LDA predicts that trigonal MoSeTe [P-3m1] has a calculated energy gap of 0.22 eV. HSEsol gives tetragonal Sr2SnZrO6 [P4/mmm] a calculated energy gap of 5.36 eV. PBEsol predicts that orthorhombic AuTe2I [Pmma] ((001) plane strained biaxially by -2.4%) has a calculated energy gap of 0.00 eV. HSE03 gives rhombohedral Ag2HN [R3m] a calculated energy gap of 0.00 eV.